First-principles data

Crystal, System, Theory, Remark, Result
low-density non-crystalline InGaZnO₄ (mass density 5.53 g/cm³), "O atom (neighbours Ga at 1.90 Å (which has 4 O), Ga at 1.94 Å (5 O), Zn at 2.12 Å (5 O), In at 2.17 Å (6 O)), quenched structure 5, no defects", HSE06 ΔSCF on r2SCAN geometries, not checked against measurements; a learned potential made the glass, O 1s core-level binding energy shift relative to the O average in the defect-free film 0.11 eV
clean Si-Co-Si trilayer-terminated CoSi₂(111), "O atom (in CO; bonded to C) of reacted Co(CO)3(NO) (split into C2CoNO3 (on Co and Si) and CO (on Co)), at a coverage of 0.91/nm²", PBEsol ΔSCF on r2SCAN+rVV10 geometries, not checked against measurements; other products may be lower, "O 1s BE shift (after adding the work function of the surface without adsorbates, reference: O attached to C in Co(CO)₃(NO) vapor) -2.84 eV"